Computed values

With r²SCAN+rVV10, we obtain for GdInTeSe (R3m, No. 160) an effective mass of electrons of 1.10 m_0.
Calculations on PuH<sub>2</sub>Cl<sub>6</sub> (C2/c, No. 15) with r²SCAN+rVV10 yield a saturation magnetic polarisation J<sub>s</sub> of 0.21 T.
With r2SCAN, we obtain for Mg<sub>2</sub>Pt<sub>3</sub>O<sub>8</sub> (R-3m, No. 166) an effective mass of conduction electrons within the a–b plane of 0.88 m_0 and a m<sub>e</sub>* along c of 1.1 m_0.
Calculations on ZnCoP2O7 (P-1) with r²SCAN+U yield an elastic constant C<sub>45</sub> of -1.4 GPa, an elastic constant C<sub>46</sub> of 5.3 GPa and an elastic constant C<sub>56</sub> of -1.1 GPa.
Calculations on Hf<sub>3</sub>Al<sub>3</sub>N (Fd-3m, No. 227) with r2SCAN yield an elastic shear modulus of 100 GPa, a Young's modulus of 247 GPa, a Poisson's ratio σ of 0.23, a crystallographic density D<sub>x</sub> of 9.41 g/cm^3, an inverse volume compressibility of 153 GPa and a universal anisotropic index of 0.01.
Calculations on GaBi (C2/m, No. 12) with r²SCAN+rVV10 yield a maximum ρλ over the transport axes of 17.9 ×10⁻¹⁶ Ω m².
Calculations on Fe2PtAl (P4/mmm) with r2SCAN yield a calculated E<sub>gap</sub> with SO coupling of 0.00 eV.
With r2SCAN, we obtain for Ba<sub>3</sub>Ga<sub>3</sub>Si (Imm2, No. 44) a maximum ρλ over the transport axes of 160 ×10⁻¹⁶ Ω m² and a charge-current spin polarization P<sub>j</sub> of 13 %.
Calculations on NaSr<sub>2</sub>CrF<sub>8</sub> (P2<sub>1</sub>/c, No. 14) with r²SCAN+U yield an elastic constant C<sub>44</sub> of 23.7 GPa, an elastic constant C<sub>55</sub> of 23.6 GPa, an elastic constant C<sub>66</sub> of 39.8 GPa, an elastic constant C<sub>15</sub> of 14.3 GPa, an elastic constant C<sub>25</sub> of 5.7 GPa and an elastic constant C<sub>35</sub> of -4.8 GPa.
With r2SCAN, we obtain for NaTl<sub>2</sub>GdF<sub>6</sub> (I4/m, No. 87) an effective mass of electrons of 0.51 m_0.
Calculations on Co<sub>4</sub>Ga<sub>3</sub>Ge (P4/mmm, No. 123) with r2SCAN yield a saturation magnetic polarisation J<sub>s</sub> of 0.20 T and a degree of spin polarisation at the Fermi energy of 10 %.
With r²SCAN+rVV10, we obtain for CsBiHgCl6 (P312) a Bader volume averaged over Cs sites of 39.8 Å^3, a Bader volume averaged over Bi sites of 20.5 Å^3, a Bader volume averaged over Hg sites of 19.9 Å^3 and a Bader volume averaged over Cl sites of 34.3 Å^3.
Calculations on Y3Pt12Sb (P4/mmm) with r2SCAN yield an imaginary part of the dielectric constant due to interband transitions at 0.5 eV of 45, an imaginary part of the dielectric constant due to interband transitions at 0.75 eV of 37, an imaginary part of the dielectric constant due to interband transitions at 1 eV of 36, an imaginary part of the dielectric constant due to interband transitions at 1.25 eV of 29, an imaginary part of the dielectric constant due to interband transitions at 1.5 eV of 23 and an imaginary part of the dielectric constant due to interband transitions at 2 eV of 24.
With r²SCAN+U, we obtain for BaVAs<sub>2</sub>O<sub>8</sub> (P2<sub>1</sub>/c, No. 14) an effective mass of electrons at an angle of 6° to [101] of 20 m_0 and an electron effective mass along the b axis of 32 m_0.
With r2SCAN, we obtain for Cu3Ga (Pm-3m) a copper 3d density of states at the Fermi energy per eV per copper atom of 0.096, a gallium 4s density of states at the Fermi energy per eV per gallium atom of 0.066 and a gallium 4p density of states at the Fermi energy per eV per gallium atom of 0.47.
Calculations on RbYbHfF<sub>7</sub> (Cmcm, No. 63) with HSE06 yield a calculated bandgap of 2.03 eV.
Calculations on HoTl$_{2}$RbCl$_{6}$ (R3) with r²SCAN+rVV10 shifted to the HSE06 gap (remark: 4f levels left out) yield an absorption threshold for vertical transitions at α = 1 μm⁻¹ of 5.40 eV, a calculated energy difference ΔE (absorption onset minus band gap) of 0.15 eV, an absorption threshold for vertical transitions at α = 10 μm⁻¹ of 5.45 eV, an optical absorption coefficient for vertical transitions at a wavelength of 589 nm of 0.00 per μm and a photovoltaic efficiency limit of a 0.5 μm film from direct optical transitions of 0.0 %.
With r2SCAN, we obtain for K<sub>2</sub>Os(OH)<sub>6</sub> (P-1, No. 2) a shortest O–H bond length of 0.98 Å, a shortest Os–O bond length of 2.00 Å and a shortest K–O bond length of 2.67 Å.
Calculations on the 119Sn nuclear gamma resonance (NGR) spectrum of Cs<sub>3</sub>SnS<sub>3</sub> (C2/c, No. 15) with r²SCAN+rVV10 yield a Sn Mössbauer isomer shift with respect to CaSnO<sub>3</sub> or SnO<sub>2</sub> of 1.52 mm/s, a quadrupolar splitting for Sn of 0.37 mm/s, a V<sub>zz</sub>(Sn) of -4.26 ×10²¹ V/m² and a quadrupole asymmetry parameter for tin of 0.50.
With r2SCAN, we obtain for ZrAs2O7 (C2/c) a formation enthalpy of -2.05 eV per atom.
Calculations on MnPuCl<sub>5</sub> (C2/c, No. 15) with r²SCAN+U+rVV10 yield an effective electron mass m*<sub>e</sub> (∥ [101]) of 5.9 m_0 and an electron effective mass along the b axis of 48 m_0.
Calculations on Ag5Sn3 (Cmcm) with r2SCAN yield a ħω_p (intraband, unscreened) of 5.19 eV, a minimum unscreened ħω_p over polarizations of 5.07 eV, a lowest bulk plasmon energy of 11.35 eV, a localized surface plasmon resonance quality factor −ε<sub>1</sub>/ε<sub>2</sub> at 633 nm of 0.85, a solar absorptivity of the opaque material of 23 % and a visible transmittance T<sub>vis</sub> at a film thickness of 10 nm of 19 %.
With r2SCAN, we obtain for Zr<sub>5</sub>C<sub>4</sub>N (Immm, No. 71) a plasma frequency of 4.22 eV, a √⟨v_F²⟩ of 7.31 ×10⁵ m/s, a resistivity–mean free path product (ρλ) of 21.0 ×10⁻¹⁶ Ω m², a smallest principal plasma frequency of 3.70 eV, a maximum Drude plasma frequency of 4.72 eV and a ρ × λ (best axis) of 17.6 ×10⁻¹⁶ Ω m².
With r2SCAN, we obtain for TiV<sub>2</sub>Sn (P4<sub>2</sub>/mmc, No. 131) a magnetic moment of 0.00 μB/atom.